At the PBEsol level, Ca1 La1 O6 Sb1 Zn1 (space group Cm, #8) shows a ⟨d<sub>NN</sub>⟩ (Sb site, 6-fold coordination) of 1.990 Å.
According to r²SCAN, As1 Nb1 Sb3 Ta3 (space group Cm, #8) has a ⟨d<sub>NN</sub>⟩ (Sb site, 6-fold coordination) of 2.800 Å.
At the HSE06 level, Na1 O6 Sb1 Ti2 (space group C2/m, #12) shows a ⟨d<sub>NN</sub>⟩ (Sb site, 6-fold coordination) of 2.273 Å.
At the HSE06 level, ScSbO4 (space group C2/m) shows a ⟨d<sub>NN</sub>⟩ (Sb site, 6-fold coordination) of 1.983 Å.